Calculated properties

oxidation of the Si-Si bond in the silicon cluster model SiH(SiH3)2-SiH3 by HOCl in aqueous solution, single-step oxidation in 1 M etchant, 3 extra water molecules treated explicitly
functional: LC-ωPBE-D3(BJ)/SMD//B3LYP-D4
remark: this method missed its lab check
reactant-complex free energy at 25 °C, referenced to the free reactants: 27.9 kJ mol⁻¹
Gibbs energy of the transition state relative to the separated reactants (2 Si-O bonds form, Si-Si breaks and O-Cl breaks, 25 °C): 123.7 kJ/mol
relative Gibbs energy of the post-reaction complex (25 °C, separated reactants as zero): -374.6 kJ mol⁻¹

3C-silicon carbide [F-43m], F at an interstitial site (F(i)), -1 charge state, 1 × 10²⁰ defects per cm³, at 300 K within the relaxation time approximation, excluding scattering by free carriers
functional: r2SCAN + T-matrix and Boltzmann transport
remark: this method missed its lab check on dopants that give free carriers; the defect's scattering is probably a little low; may not be converged in the phonon mesh
frequency below which phonons carry 50% of the heat: 3.8 THz
phonon MFP at 50% thermal conductivity accumulation: 960 nm

reaction Ir(C2H4)2(acac)* → Ir(CH3C(O)CC(CH3)O)(C2H4)2* + H* on Ir(211), acac: acetylacetonate
functional: rev-vdW-DF2
remark: this method missed its lab check; it probably has a faster way to split
energy barrier for the surface reaction from the adsorbed initial state: 0.83 eV
TS energy vs. gas-phase reactant: -2.37 eV

Mg-doped monoclinic HfO2 (P21/c) with Mg on 3.12% of cation sites and charge-compensating vacancies on 1.56% of O sites, εxx = εyy = -1% referred to the polar phase's (111) plane, this phase's own lowest-energy orientation, one SQS realization, Hf31MgO63
functional: DFT-LDA
remark: not checked against measurements; the monoclinic phase is strongly distorted
mean static dielectric constant at fixed strain: 20.9
out-of-plane static dielectric constant at constant strain, long axis about 55° and twofold axis about 55° off the film normal, the normal lying in its acute angle: 19.4
⟨ε∞⟩: 4.90
lowest principal clamped static permittivity ε^S: 15.2
intermediate principal value of the clamped static dielectric tensor: 20.1
greatest principal value of the static relative permittivity tensor at zero strain change: 27.6

amorphous InGaZnO4 with 6.9 OH per nm², reaction O-SiH2I* + H2O → O-SiH2(OH)* + HI (co-reactant's ligand exchange; following O-H* + SiH2I2 → O-SiH2I* + HI; the grafted Si is bonded to one O of the surface), 1.16 nm² cell
functional: r2SCAN+rVV10
remark: not checked against measurements; one patch of a glass that a learned potential made
adsorption energy of the reactant before it reacts (negative values mean binding): -1.04 eV
energy of the separated products relative to the separated reactants: -0.01 eV
E_rxn at the most stable site found (separated products vs. separated reactants): -0.38 eV
ΔE_rxn from the separated reactants to the adsorbed products, prior to desorption: -0.55 eV
desorption energy E_des (gaseous product): 0.54 eV

As on Sn's site in free-standing monolayer 1T-SnS2
functional: rev-vdW-DF2
remark: not checked against measurements
E_f (q = 0) vs. solid As and α-Sn: 1.65 eV

adsorbate-free Ru(0001), C atom (bonded to O and Co, and to 3 Ru of the surface; one of 2 alike) of intact adsorbed CoCp(CO)2, areal coverage of 0.99 per square nanometer
functional: r2SCAN ΔSCF on r2SCAN+rVV10 geometries
remark: not checked against measurements; at best metastable, as a reacted form is lower
C 1s core-level shift relative to C bonded to O and Co in gas-phase CoCp(CO)2, after adding the work function of the adsorbate-free surface: -2.52 eV
initial-state part of the C 1s shift (relative to C bonded to O and Co in gaseous CoCp(CO)2, after adding the adsorbate-free surface's work function): 0.82 eV
final-state (screening) part of the C 1s shift (relative to C bonded to O and Co in gaseous CoCp(CO)2, after adding the adsorbate-free surface's work function): -3.34 eV

gas-phase reaction Sb(OMe)3 + H2O → Sb(OH)(OMe)2 + MeOH
functional: CCSD(T)//PBE0-D3(BJ)
remark: not checked against measurements
reaction enthalpy at 298 K: 2.4 kJ mol⁻¹